Simulation summary

Si(OEt)4 adsorbed on Ge(100)-(2×1), with one Cl on each dimer atom (0.78 intact molecules per nm²) was studied in r2SCAN+rVV10, where its q$_{ads}$ (Bader, net) equals 0.00 e and its vacuum energy level shift on adsorption equals -0.14 eV.
gaseous WO(NMe2)2 (name: bis(dimethylamido)oxotungsten) was studied in ωB97X-D3(BJ), where its charge on the W atom from Hirshfeld population analysis (HPA) equals 0.37 e, its charge on the O atom from Hirshfeld population analysis (HPA) equals -0.36 e and its Hirshfeld charge per dimethylamido ligand equals -0.01 e.
The reaction C2H5S* → C2H5* + S* at a full inhibitor layer of ethanethiol (bound by EtSH → C2H5S* + ½ H2; 5.9 per nm²) on pristine Mo(110) (1.54 nm² supercell) was studied in transition-state theory on optB88-vdW//r2SCAN+rVV10 (remark: r2SCAN+rVV10 missed its lab check on layers' densities and losses; the loss may only thin the layer; the product can fall back, so it assumes a further step that takes 1 s; the products may lie far above their lowest places), where its log₁₀ of the net reaction rate per surface site (s⁻¹) at 150 °C, side reactions ignored equals -2.4, its log₁₀ of the net reaction rate per surface site (s⁻¹) at 250 °C, side reactions ignored equals -1.9, its log₁₀ of the net reaction rate per surface site (s⁻¹) at 350 °C, side reactions ignored equals -1.6 and its log₁₀ of the net reaction rate per surface site (s⁻¹) at 450 °C, side reactions ignored equals -1.4.
N on O's site next to interstitial H in Si2N2O (space group Cmc21) (charge +1, spin 1/2, about Cs symmetry) was studied in r2SCAN on HSE06 geometries, where its total net spin on hydrogen atoms equals 0.02 electrons, its total net spin on nitrogen atoms equals 0.96 electrons, its total net spin on oxygen atoms equals 0.05 electrons and its total net spin on silicon atoms equals -0.03 electrons.
Within ωB97X-D3(BJ), gaseous GaPhCl2⁺ (doublet, cation of: dichloro(phenyl)gallium) is found to have a r(Ga-C) (center to ligand) of 1.972 Å, a r(Ga-Cl) (center to ligand) of 2.098 Å, a C-Ga-Cl bond angle of 117 deg and a Cl–Ga–Cl valence angle of 127 deg.
Within binary-encounter-Bethe (BEB) theory on Hartree-Fock orbitals with an ωB97M-V threshold, gaseous Si(NiPr2) (name: (diisopropylamido)silicon) (remark: not checked against measurements) is found to have a maximum total electron ionization cross section σ$_{max}$ of 21.6 Å² and an electron energy at the ionization cross section maximum of 70 eV.
Within rev-vdW-DF2//r2SCAN+rVV10, the reaction Ru(tmm)(CO)3 → Ru(tmm)(CO)2* + CO* (Ru(tmm)(CO)3 = tricarbonyl(trimethylenemethane)ruthenium) at a full inhibitor layer of methanethiol (bound by MeSH → CH3S* + ½ H2; 6.2 per nm²) on clean TiN(100) surface (1.78 nm² supercell) (remark: not checked against measurements; from a constrained structure, not a true saddle) is found to have a transition-state energy relative to the separated reactants of 1.31 eV, an activation barrier from the adsorbed state of 1.70 eV and a transition-state destabilization by the inhibitor (positive if raised), inhibited minus uninhibited surface at their respective best sites of 1.61 eV.
Within ωB97X-D3(BJ), an intermediate of the gas-phase ligand exchange TiCl4 + Al(N(CH3)2)3 → Ti(N(CH3)2)Cl3 + Al(N(CH3)2)2Cl (2S+1 = 1, both reactant-side and product-side bonds present) is found to have an Al–Cl separation for the bond created by the reaction of 2.22 Å and a MBO(Al–Cl) for the bond formed during the reaction of 0.72.
The reaction [C2H3O2]* + Ru(dmpd)2 → dmpd* + [C2H3O2]Ru(dmpd) (Ru(dmpd)2 = bis(2,4-dimethylpentadienyl)ruthenium) at a full inhibitor layer of acetic acid (bound by AcOH + OH* → C2H3O2* + H2O; 3.4 per nm²), less one molecule per cell, on amorphous SiO$_{2}$ with 4.1×10¹⁴ OH/cm² (1.45 nm² surface unit cell, gas-phase pressure of 10 Pa) was studied in transition-state theory on r2SCAN+rVV10 (remark: not checked against measurements; a higher saddle may lie on the way; a lower path may exist; a spectator ligand has slipped on or left its metal; from a constrained structure, not a true saddle; one patch of a glass that a learned potential made; the slab has a lower form; with estimated vibrations), where its log₁₀ of the net reaction rate per surface site (s⁻¹) at 150 °C, side reactions ignored equals -41.8, its log₁₀ of the net reaction rate per surface site (s⁻¹) at 250 °C, side reactions ignored equals -34.1 and its log₁₀ of the net reaction rate per surface site (s⁻¹) at 350 °C, side reactions ignored equals -28.9.
Within RPBE//rev-vdW-DF2, a layer of atomic fluorine adsorbed on the silicon-terminated (10$\bar{1}$1) face of hexagonal MoSi$_{2}$ (surface cell area 1.07 nm²) (remark: not checked against measurements) is found to have an average formation energy per adsorbate with respect to F$_{2}$ gas, 0.9 adsorbates/nm² of -3.68 eV.
An O atom (bonded to 1 In and 2 Ga at 1.81 to 2.21 Å) in low-density amorphous InGaZnO$_{4}$ (4.75 g/cm³) (quenched structure 1, no defects) was studied in HSE06 on r2SCAN geometries (remark: such values missed their lab check; a learned potential made the glass), where its ¹⁷O QCC (C_Q) equals 5.29 MHz.
Within harmonic transition-state theory on r2SCAN+rVV10//rev-vdW-DF2, CH$_{3}$CH$_{2}$CHCH$_{2}$* dissociation to CH$_{3}$CHCHCH$_{2}$* + H* at the (211) surface of rhodium (remark: the same calculation in rev-vdW-DF2 missed its lab check on barriers; the slab's lower magnetic state isn't used) is found to have a log10(k$_{f}$/s⁻¹) at 200 °C of 12.3, a log10(k$_{f}$/s⁻¹) at 300 °C of 12.4, a log10(k$_{f}$/s⁻¹) at 400 °C of 12.5, a log10(k$_{rev}$/s⁻¹) at 300 °C, per site at unit coverages of 5.8 and a log10 of the reactive uptake coefficient per gas-surface collision at T = 300 °C of 0.0.
The etch step (*Si)SiHF2 → *SiH + SiF2(g) (SiF2 leaving) on Si(111):H with one H per top Si (1.15 nm² surface cell) was studied in r2SCAN+rVV10, where its ZPE correction to E$_{a}$ equals -0.08 eV and its ZPVE correction to the reaction energy to the isolated products equals -0.09 eV.
interstitial H in amorphous Ga-Zn oxide (Ga:Zn = 1:2) (156-atom sample no. 5) was studied in DD-PBE0 + transition-state theory with r2SCAN prefactors (remark: a learned potential made the glass; the activation energy is too high, to judge by measurements), where its lg(D / cm² s⁻¹) at 100 °C, Fermi level at E$_{C}$, with trapping at charge -1 equals -32.4, its lg(D / cm² s⁻¹) at 200 °C, Fermi level at E$_{C}$, with trapping at charge -1 equals -25.9, its lg(D / cm² s⁻¹) at 300 °C, Fermi level at E$_{C}$, with trapping at charge -1 equals -21.7 and its lg(D / cm² s⁻¹) at 400 °C, Fermi level at E$_{C}$, with trapping at charge -1 equals -18.7.
Within RPBE ΔSCF on r2SCAN+rVV10 geometries, a C atom (in C6H18N3Sn; bonded to 3 H and N; C-N 1.47 Å; one of 5 alike) of reacted Sn(NMe2)4 (split into C6H18N3Sn (on Ru) and C2H6N (on Ru)) on Ru(0001) with one hcp-bound O atom per four top-layer Ru atoms (2×2 periodicity) (θ = 0.99 nm⁻²) (remark: its lab check passed, but had no case like this; other products may be lower) is found to have a C 1s core-level binding energy relative to E$_{F}$ (calibrated against one experimental peak) of 284.91 eV.
a single Cu adatom on Cu(100) with 25% of the surface-layer atoms replaced by In was studied in r2SCAN+rVV10 (remark: this method missed its lab check on metal adatoms; the adatom is metastable, as it's lower once it enters or rearranges the surface; the added element's arrangement is assumed), where its adsorption energy relative to the free atom (negative = bound) equals -3.220 eV.